1. Nb4N4S3O [P1]: r2SCAN volume per atom 13.7 A^3/atom
2. MoHfSi2C4 [P3m1], ε_biax = -2% in the (0001) plane: rev-vdW-DF2 (remark: doubtful: the average over energy may be far from the value at the Fermi level itself, and can even change the other way) electronic density of states near the Fermi level (within about 0.2 eV) 0.433 states/eV per atom